Q: What does GGA-PBEsol give for a (1 0 0)-oriented surface of tetragonal Zr₂VSi₂ in P4/mbm (13.3 Å thick layer)?
A: The vacuum work function is 3.8 eV.

Task: estimate the r2SCAN+D4 result for a neutral Ga antisite on the Ag site (site 2 of 4) in tetragonal Sr₂Ag₅Ga₃ in P-4m2 (30-atom supercell, elemental reference states) (remark: doubtful: it includes the strain energy of another functional's geometry).
Answer: formation energy E_f -0.2 eV